Computed values

When a 2D sheet of tin zinc sulfide SnZnS$_2$ (two layers, parallel, S over S) is calculated with r2SCAN+rVV10 (remark: doubtful), the WF is 3.3 eV.